compound  method  conduction band offset of Zn0.375Cd0.5Mg0.125Se with respect to Zn0.0625Cd0.9375Se [eV]  valence band offset of Zn0.0625Cd0.9375Se with respect to Zn0.375Cd0.5Mg0.125Se [eV]  calculated energy gap of Zn0.0625Cd0.9375Se [eV]  calculated energy gap of Zn0.375Cd0.5Mg0.125Se [eV]
interface of ZnCdSe (6.25% Zn) with Zn0.375Cd0.5Mg0.125Se grown on Zn0.125Cd0.875Se(001)  HSE06+SOC  0.310  0.0404  1.41  1.76